DFT results

Formula; Space group; System; expt.; Method; Remark; Result
trigonal TaNbC; P3m1; neutral B interstitial, 27-atom simulation cell; -; DFT-PBE; -; electronic density of states near the Fermi level (within about 0.4 eV) 0.362 states/eV per atom
trigonal ordered GaTe0.5Se0.5; P3m1; freestanding sheet, 2-layer slab; -; PBEsol+D3(BJ); -; cleaving energy 0.51 J/m²
trigonal ordered In0.75Al0.25N; P3m1; O on the N site (site 4 of 4), 1-in-16 replacement; -; DFT (LDA); -; "unit-cell edge length a 3.391 Å; c-axis lattice parameter 11.14 Å; mean dopant-site bond length (CN = 4) 2.161 Å; change in cell volume per atom 0.613 %"
tetragonal PtNiSi2; P4mm; neutral Ni vacancy, 32-atom simulation cell; -; DFT (LDA); -; "average outward displacement of the defect's nearest neighbors -0.023 Å; maximum host-atom displacement Δr_max 0.129 Å"
orthorhombic Si2GeO6; C222; -; -; WC; -; theoretical electronic band gap 4.76 eV
C11b NbSi2(001); I4/mmm; d_slab = 8.2 Å; NbSi2 (P6222): work function 4.19 eV (298 K); PW91; -; work function Φ 4.23 eV
ferruccite (NaBF4); Cmcm; (001) slab, d_slab = 10.4 Å; -; DFT (r2SCAN); -; electron affinity χ 0.89 eV
γ-TaNO; -; -; -; DFT-PBEsol; -; heat of formation -2.00 eV per atom
trigonal Ca4SbAsSe; P3m1; -; -; DFT-PBEsol; doubtful; harmonic mean of the directional hole effective masses 4.211 m₀
Fe2AsCl; P4mm; sheet, 1 layer; -; rev-vdW-DF2; doubtful; work function Φ 5.38 eV
HgIn2S4 thiospinel; -; -; -; DFT (LDA); doubtful: it includes the strain energy of another functional's geometry; heat of formation -0.61 eV per atom
trigonal Ge2SbGaTe5; P3m1; neutral Sb-on-Te antisite (next to 3 Ga), pure-element reservoirs, 36-atom supercell; -; rev-vdW-DF2; -; E_f 0.62 eV